| Formula | Symmetry | Case | Method | Remark | Result |
|---|---|---|---|---|---|
| initially bare Si0.5Ge0.5(100), with buckled dimers (p(2×2)), after adsorbing 13.1 F per nm² | - | removal of one surface atom as SiF4(g), 1.23 nm² cell | rev-vdW-DF2//r2SCAN+rVV10 | not checked against measurements; a rebuilt layer, which a real surface needn't reach; an upper bound; one random arrangement of the alloy | E_removal (easiest site found, any ligands from the surface) 1.05 eV |
| isolated neutral N–Cl atom pair | - | lowest-energy state found, separate α and β spatial orbitals | scalar-relativistic MP2 | unlike r2SCAN's | N_α − N_β at R = 0.125 Å 0.00 |
| amorphous In-Ga-Zn oxide (In:Ga:Zn = 2:3:1) | - | Ga atom (bonded to 6 O; 3.35 Å from the defect) at interstitial H (charge -1; as H on metal; nearest metals In at 1.8 Å, In at 2.1 Å, Ga at 2.9 Å, In at 3.0 Å and Ga at 3.4 Å) | DFT-r2SCAN | such values missed their lab check; a learned potential made the glass; usually not the lowest form at this charge | quadrupole interaction constant C_Q of the ⁷¹Ga nucleus 9.3 MHz; η (EFG) 0.64 |
| low quartz (SiO2) | - | S substituting for O adjacent to Al substituting for Si, defect charge of +1 | DFT-r2SCAN | such values missed their lab check | initial-state O 1s ΔBE referenced to the defect-free host (1 atom, distance to defect center 4.1 Å, algebraic maximum over 3 nonequivalent sites at that distance) 1.29 eV; initial-state Si 2p core-level shift ΔE_B with respect to the perfect crystal for the atom at 4.3 Å from the defect centre 1.46 eV; initial-state O 1s core-level shift ΔE_B with respect to the perfect crystal for the atom at 4.4 Å from the defect centre 0.62 eV; initial-state Si 2p core-level shift ΔE_B with respect to the perfect crystal for the atom at 4.4 Å from the defect centre 1.45 eV; initial-state O 1s core-level shift ΔE_B with respect to the perfect crystal for the atom at 5.8 Å from the defect centre 1.13 eV |
| β-Si3N4(0001) with 6.0 NH2 and 6.0 NH per nm², after adsorbing 4.0 HCl per nm² | - | removal of one surface atom as NH3(g), A = 1.50 nm² per surface cell | HSE06//r2SCAN+rVV10 | not checked against measurements; an upper bound | E_removal (easiest site found, any ligands from the surface) 0.37 eV |
| B20 RhSi | - | - | r2SCAN + Boltzmann transport | this method missed its lab check | electron mean free path at 295 K, ρλ/ρ_ph 11.9 nm; current-weighted electron mean free path at 295 K 16.1 nm |
| gaseous BH2Ph | - | name: phenylborane | CCSD(T)//ωB97X-D3(BJ) | not checked against measurements | vertical ionization potential 9.55 eV; adiabatic ionization potential 9.30 eV; EA_v 0.30 eV; adiabatic electron affinity (EA_a) 0.46 eV; VDE of the anion 0.46 eV |
| isolated neutral Al–Pb atom pair | - | lowest-lying state found, measured from the free-atom dissociation limit | scalar-relativistic Hartree-Fock | not checked against measurements | E_int at R = 0.25 Å 10005.8 eV; E_int at R = 0.3 Å 6436.4 eV; E_int at R = 0.35 Å 4352.9 eV; E_int at R = 0.4 Å 3048.1 eV; E_int at R = 0.45 Å 2180.1 eV; E_int at R = 0.5 Å 1588.7 eV |
| Sb_i in amorphous Ti42C17N41 | - | atom relaxed after insertion at the largest voids, unweighted mean over sites | DFT-r2SCAN | this method missed its lab check; a learned potential made the glass; some hops end in hardly any well; single hops understate the barrier to diffusion | minimum single-hop barrier 1.85 eV; insertion energy at the transition state of the easiest hop, with respect to bulk Sb 3.49 eV |
| hydroxylated α-Al2O3(0001) with 15.3 bridging OH/nm² | - | reaction O-H* + O-GaMe2* → (O)2GaMe* + CH4 (later ligand exchange; following O-H* + GaMe3 → O-GaMe2* + CH4; the grafted Ga is bonded to one O and one OH of the surface), lateral cell area of 1.37 nm² | r2SCAN+rVV10 | - | TS distance between the H and C atoms that become bonded 1.29 angstrom; d(O–H) at the TS (bond cleaved) 1.36 angstrom; d(Ga–C) at the TS (bond cleaved) 2.31 angstrom; lower bound on ν_imag at the transition state 964 cm^-1 |
| gas-phase reaction Te(NiPr2)2 → Te(NiPr2) + NiPr2 | - | - | a collision-limit estimate on ωB97M(2)//PBE0-D3(BJ) | not checked against measurements | log10(k∞,max/s⁻¹) at 200 °C 2.0; log10(k∞,max/s⁻¹) at 300 °C 5.3; log10(k∞,max/s⁻¹) at 400 °C 7.6 |
| the aqueous reaction H2O2 + [SiH2(BH3)(SiH2OH)]⁻ → H2O + [SiH2(BH3)(OSiH2OH)]⁻ | - | undissociated molecules at 1 mol/L in pure water, no explicit solvent | DLPNO-CCSD(T)/CBS//B3LYP-D4 plus ωB97M-V/SMD solvation | checked against only a few measurements | reaction Gibbs energy Δ_rG at 25 °C -542.2 kJ/mol |
| second transition state in the aqueous cleavage of the Si-O bond of Si(OSiH3)2(OH)-OSiH3 (a cluster model of SiO2) by HF2⁻ with NH4⁺ | - | 3 further explicit waters, etchant at 1 mol/L, its parts already together, associative path; at this point: H transfer | ωB97M-V/SMD//B3LYP-D4 | - | Wiberg bond order between the central Si and the leaving O 0.43; IAO charge on the central Si atom 1.90 e; intrinsic atomic orbital (IAO) charge of the departing oxygen -0.90 e |
| baddeleyite-type HfO2 | - | Ti interstitial, charge -1, spin 1/2, about C1 symmetry, nucleus: Hf with 7 O at 2.10 to 2.30 Å and 1 Ti at 2.51 Å, 2.51 Å from the atom with the most spin | DD-PBE0 on HSE06 geometries | hardly checked against measurements for such a metal; the orbital term is left out, and may be large; the isotropic part lacks core polarization | Hf-177 isotropic HFCC -5.47 MHz; axial hyperfine constant b of hafnium-177 with A∥ = a + 2b 3.26 MHz |
| clean Mo(110) surface | - | surface Mo atom (bonded to 10 Mo, and to 2 C of the adsorbate; 0.1 Å above the adsorbate-free surface's top heavy atom) beside intact adsorbed C2H4, at a coverage of 0.89/nm² | r2SCAN+rVV10 | at best metastable, as a reacted form is lower | lower end of the Mo–Mo bond-length range 2.68 angstrom; longest Mo–Mo bond 3.17 angstrom; min. Mo-C bond length (C in adsorbate) 2.18 angstrom; longest Mo–C bond length to the adsorbate 2.41 angstrom |
| Hf0.5Zr0.5O2 (polar orthorhombic, Pca2_1) co-doped with Al on 12.5% and Si on 6.25% of cation sites, with charge-compensating vacancies on 3.12% of the O sublattice | - | zero stress, single Hf13Zr13Al4Si2O62 SQS, single domain, axis 1 ∥ long axis, axis 3 ∥ P (fluorite reference) | DFT-HSE06 | not checked against measurements; the polar phase is strongly distorted; functionals disagree widely | e33 piezoelectric coefficient -1.18 C/m² |
| CH2N adsorbed on Si-terminated PtSi(011) (axes b < a < c) | - | - | r2SCAN+rVV10//rev-vdW-DF2 | the same calculation in rev-vdW-DF2 missed its lab check | formation energy relative to CH4(g), NH3(g) and H2(g) 1.37 eV |
| IrF5 on the Al/Ir-terminated (110) surface of IrAl | - | - | rev-vdW-DF2 | this method missed its lab check; some starts fell apart, so it may be short-lived | energy of adsorption (negative = exothermic) -5.98 eV; formation energy with Ir(s), HF(g) and H2(g) as reference states 0.34 eV |
| parallel-stacked bilayer MoSe2 in AbA BcB registry | - | under a normal load of 1 GPa, stacking sequence read from the bottom, uppercase = anion | r2SCAN+rVV10 | not checked against measurements | areal density of electrons transferred from the bottom to the top layer 1.97 ×10¹² cm⁻² |
| an isolated pair of neutral Ca and Cu atoms | - | lowest electronic state found, classical scattering by the repulsive part of the potential, by centre-of-mass energy | scalar-relativistic CCSD(T) | not checked against measurements | diffusion cross section at 100 eV 3.22 Å²; diffusion cross section at 300 eV 1.90 Å²; diffusion cross section at 1000 eV 1.01 Å²; diffusion cross section at 3000 eV 0.507 Å² |
| ordered Ga0.125Al0.875N | Cm | Be substituting for Ga, ordered phase of the alloy | DFT-HSE06 | not checked against measurements | ZPL (e⁻ capture at q = 0) 4.20 eV; relaxation energy E_rel (electron capture, initial charge 0) 1.17 eV; average phonon energy for electron capture in charge state 0 64 meV; lower bound on the electron–phonon coupling strength (Huang–Rhys S) for electron capture at defect charge 0 18.4; classical activation energy for non-radiative electron capture by a centre of charge 0 1.95 eV; emission peak energy for radiative electron capture in charge state 0 3.03 eV |
| CuAu-ordered Ga0.5Al0.5As | - | Ge substituting for Al, ordered phase of the alloy, optimal growth conditions for incorporation, chemical potentials of 0 eV (Ge) and -1.13 eV (Al) relative to their elemental references | r2SCAN with HSE06 band edges | not checked against measurements | formation energy in the +1 charge state with the Fermi level at the valence band maximum -0.57 eV; formation energy in the -1 charge state with the Fermi level at the valence band maximum 3.06 eV; formation energy for E_F in the middle of the band gap 0.35 eV |
| polar orthorhombic (Pca21) HfO2 with Sc on 3.12% of the cation sites and Nb on 3.12% of the cation sites | - | stress-free, one quasi-random Hf30ScNbO64 cell, single domain, axis 1 the long one and 3 along the polarization as counted from fluorite | r2SCAN+rVV10 | not checked against measurements | 33 component of the piezoelectric strain tensor d -2.0 pm/V; 31 component of the piezoelectric strain tensor d -2.8 pm/V; 32 component of the piezoelectric strain tensor d -1.9 pm/V; 15 component of the piezoelectric strain tensor d -2.6 pm/V; 24 component of the piezoelectric strain tensor d 6.7 pm/V; piezoelectric strain coefficient d33,f of a laterally clamped film, along c -3.43 pm/V |
| one tin atom on a free-standing graphene sheet with a four-atom vacancy (a carbon atom and its three bonded neighbours removed) | - | - | rev-vdW-DF2 on r2SCAN+rVV10 geometries | the same calculation in r2SCAN+rVV10 missed its lab check; a lower path may be missing | saddle-point energy for permeation relative to the free atom -0.25 eV; transition-state energy of through-layer migration, adatom on the pristine layer as reference 0.23 eV |